Within DFT-PBE, Pt6InBi (space group P4/mmm) (+1.5% uniaxial deformation along [001]) is found to have a lattice constant a of 4.079 Å, a lattice constant c of 8.347 Å, a density of 17.87 g/cm³, a mean distance to the nearest neighbour of 2.870 Å, a shortest distance from Bi to its first shell of neighbours of 2.884 Å and a longest distance from Bi to its first shell of neighbours of 2.972 Å.

Within DFT-PBE, CoPt6Si (space group P4/mmm) is found to have a computed band gap of 0.0 eV.

Within DFT-PBEsol, Co3AlSnS2 (space group R-3m) is found to have a volume of 14 Å³ per atom.

Mg6Zn2PN (space group P4/mmm) was studied in PET-OMat-S (machine-learned potential), where its lowest optical phonon at the zone centre (negative if imaginary) equals -152.6 cm⁻¹.

CuAlSSe (space group R3m) (-2.25% biaxial strain in the (11-20) plane) was studied in PET-MAD-S 1.6 (machine-learned potential) (remark: without LO-TO splitting), where its highest zone-center phonon equals 537 cm⁻¹.

Within DFT-PBEsol, hcp Ni (space group P63/mmc) is found to have a density of states within about 0.2 eV of the Fermi level of 2.007 states/eV per atom, a spin polarisation near the Fermi level of -83.11 % and a largest spin moment on one atom of 0.599 μB. Experiment gives Ni (fcc, Fm-3m) an ordered moment of 0.6 μB (for Ni, 0 K, neutron diffraction).

HfTi2 (space group C2/m) (+2.4% strain along [001], no Poisson relaxation) was studied in DFT (r2SCAN), where its density of states within about 0.2 eV of the Fermi level equals 0.941 states/eV per atom, its energy relative to the unstrained cell equals 5.860 meV/atom and its uniaxial stress, positive in tension equals 4.111 GPa.

Within DFT-PBEsol, Cd3Sb2 (space group Pn-3m) (remark: without LO-TO splitting) is found to have a highest zone-center phonon of 136 cm⁻¹.

Within DFT-PBEsol, Ba3B2As4 (space group P212121) (+2% biaxial strain parallel to (010)) is found to have a lattice constant a of 4.862 Å, a lattice constant b of 13.28 Å, a lattice constant c of 17.23 Å, a density of 4.378 g/cm³, a mean distance to the nearest neighbour of 2.307 Å and a shortest distance from As to its first shell of neighbours of 1.860 Å.

MoSnTe4 (space group P3m1) was studied in DFT (r2SCAN), where its density of states within about 0.2 eV of the Fermi level equals 0.624 states/eV per atom.

BaSrZr2O6 (space group Amm2) (-3% biaxial strain parallel to (010)) was studied in rigid-ion Morse (force field) (remark: doubtful), where its energy relative to the unstrained cell equals 30.48 meV/atom and its mean in-plane stress, positive in tension equals -11.80 GPa.

NaOH (space group Pbcm) (-0.75% biaxial strain in the (010) plane) was studied in DFT-PBEsol, where its electron effective mass equals 0.43 electron masses.